Computed values

formula & space group & system & functional & result & expt. \\
\hline
Zr2Co3Al & R-3m & - & HSE & lowest optical phonon at the zone centre (negative if imaginary) 95.01 cm⁻¹ & - \\
cubic BaF2 & - & (110) biaxial strain, ε = +1.6% & PET-OMat-S (machine-learned potential) & lowest optical phonon at the zone centre (negative if imaginary) 155.7 cm⁻¹; mean lattice thermal conductivity at 300 K 3.680 W/(m K); mean lattice thermal conductivity at 300 K with a single isotope of each element 3.685 W/(m K) & unstrained BaF2 (cubic, Fm-3m): thermal conductivity = 11.7 W/(m K) (286 K) \\
ordered Ta0.5Nb0.5Mo4 & Cmmm, orthorhombic & (001) biaxial strain, ε = -1% & BEEF-vdW & volume 16 Å³/atom & - \\
Mg-Ir-Au compound Mg6Ir2Au & P-3m1, trigonal & - & SCAN & volume 17 Å³/atom & - \\